Computed values

| formula | space group | functional | remark | result |
|---|---|---|---|---|
| AlBa<sub>5</sub>Ir<sub>2</sub>O<sub>11</sub> | #62 | r²SCAN | - | band gap pressure coefficient -0.5 meV/GPa; computed hydrostatic deformation potential of the gap (dE_g/dlnV) 0.04 eV; computed volume deformation potential of the minimum direct band gap -0.04 eV; volume scaling exponent of the magnetic moment 0.99; K 89.0 GPa |
| CaO<sub>6</sub>Sr<sub>2</sub>Te | #148 | r²SCAN | - | valence-band hole effective mass within the ab plane 3.4 m₀; hole eff. mass (c direction) 3.8 m₀ |
| ordered Rb<sub>0.5</sub>K<sub>1.5</sub>AgSb | #6 | r2SCAN+rVV10 | - | ΔH<sub>f</sub> -0.47 eV atom⁻¹ |
| AuGdGe | #186 | r²SCAN | - | shortest Au–Ge bond length 2.61 Å; shortest Gd–Ge bond length 3.02 Å |
| AsBa<sub>2</sub>Rh<sub>6</sub>Sn | #148 | r²SCAN | - | real part of the dielectric constant at a wavelength of 633 nm -1.2; Im(ε) at 633 nm 22 |
| Cs<sub>4</sub>MnS<sub>4</sub> | #137 | r2SCAN+rVV10 | - | net spin moment 0.33 μB/atom |
| CrHgO<sub>6</sub>Pb<sub>2</sub> | #2 | r2SCAN+rVV10 | - | Bader partial charge averaged over Pb sites 1.45 e; Bader partial charge averaged over Hg sites 1.00 e; Bader partial charge averaged over Cr sites 2.16 e; Bader partial charge averaged over O sites -1.01 e |
| I<sub>2</sub>SnY<sub>2</sub> | #166 | r2SCAN+rVV10 | - | valence-band hole effective mass within the ab plane 0.51 m₀; hole eff. mass (c direction) 7.9 m₀ |
| Nb<sub>4</sub>S<sub>2</sub>Se<sub>2</sub>Ta | #12 | r²SCAN | - | CIELAB lightness 77; CIE a* 0.00; b* (CIELAB color) 3; chroma in the CIE L*a*b* colour space 3 |
| As<sub>2</sub>BaPd<sub>2</sub>Y | #164 | r²SCAN | - | volume 23.0 Å³/atom |
| O<sub>6</sub>Ra<sub>2</sub>UY | #87 | r2SCAN+U | - | EFG tensor eigenvalue V<sub>zz</sub> for Ra -9.15 ×10²¹ V/m²; quadrupole asymmetry parameter for radium 0.00; EFG tensor eigenvalue V<sub>zz</sub> for Y 0.046 ×10²¹ V/m²; quadrupole asymmetry parameter for yttrium 0.02 |
| Cu5O2(AsO4)2 | P-1 | r²SCAN | - | net spin moment 0.00 μB/atom |
| Y5Pt2Au | I4/mcm | r²SCAN | - | net spin moment 0.10 μB/atom |
| Cu<sub>4</sub>Ga<sub>2</sub>Zn<sub>3</sub> | #166 | r²SCAN | - | shortest Cu–Ga bond length 2.43 Å; shortest Cu–Zn bond length 2.47 Å |
| PbPt<sub>5</sub>Si | #123 | r²SCAN | metallic, and in good metals electrons carry most of the heat | carrier thermal conductivity at 300 K according to the Wiedemann–Franz law 32 W m-1 K-1; K/G 3.37; P-wave velocity V<sub>P</sub> 4.00 km/s; shear-wave speed c<sub>s</sub> 1.84 km/s; Debye velocity 2.08 km/s; Debye temperature θ<sub>D</sub> 243 K; minimum lattice thermal conductivity κ<sub>min</sub> 0.66 W m-1 K-1 |
| ordered Ta<sub>1.5</sub>Nb<sub>1.5</sub>Sb | #25 | r²SCAN | - | plasma frequency 2.41 eV; Fermi velocity v<sub>F</sub> (rms) 3.66 ×10⁵ m/s; product of electrical resistivity ρ and carrier mean free path λ 32.3 ×10⁻¹⁶ Ω m²; ω<sub>p</sub>,min 2.38 eV; plasma frequency along the direction where it is highest 2.45 eV; figure of merit ρλ along the optimal transport axis 30.9 ×10⁻¹⁶ Ω m² |